First-principles data

Calculations on ZrTiGe [I4/mmm] with r²SCAN yield a formation energy from the elements of -0.83 eV atom⁻¹.